First-principles data

We ran r2SCAN on GeIn$_{2}$Ti$_{6}$ in P$\bar{6}$2m and found that its magnetic moment per atom is 0.00 μ_B/atom.
We ran r2SCAN on Ge$_{3}$NbTa$_{4}$ in I4/mcm and found that its Ta-site V$_{zz}$ is -5.42 ×10²¹ V/m², its asymmetry parameter of the electric field gradient at Ta is 0.07, its magnitude of e²qQ/h at the Ta site is 416 MHz, its highest Ta NQR frequency is 89.0 MHz, its Nb-site V$_{zz}$ is -2.81 ×10²¹ V/m² and its asymmetry parameter of the electric field gradient at Nb is 0.00.
When Mn$_{8}$Nb$_{3}$Sc in Cm is calculated with r2SCAN, the average atomic basin volume of scandium from Bader analysis is 10.8 Å^3, the average atomic basin volume of niobium from Bader analysis is 17.2 Å^3 and the average atomic basin volume of manganese from Bader analysis is 14.8 Å^3.
When GaSi$_{2}$Y$_{6}$ in Immm is calculated with r2SCAN, the optical dielectric constant (real part, 633 nm) is 1.5 and the imaginary part of the dielectric function at 633 nm is 19.
When Ag$_{3}$Ge$_{2}$SiY$_{3}$ in P$\bar{6}$2m is calculated with r2SCAN, the Y-4d N(E$_{F}$) per eV per Y atom is 0.21, the Ag-4d N(E$_{F}$) per eV per Ag atom is 0.014, the Ge-4s N(E$_{F}$) per eV per Ge atom is 0.002, the Ge-4p N(E$_{F}$) per eV per Ge atom is 0.023 and the Si-3p N(E$_{F}$) per eV per Si atom is 0.14.
When CuPd$_{2}$Sr$_{4}$ in Cm is calculated with r2SCAN, the average atomic basin volume of strontium from Bader analysis is 25.5 Å^3, the average atomic basin volume of palladium from Bader analysis is 40.1 Å^3 and the average atomic basin volume of copper from Bader analysis is 38.8 Å^3.
When CIn$_{2}$La$_{6}$N in Fm$\bar{3}$m is calculated with r2SCAN, the volume per atom is 28.2 A^3/atom.
When AuInYb in P$\bar{6}$2m is calculated with r2SCAN, the bulk modulus B is 74 GPa.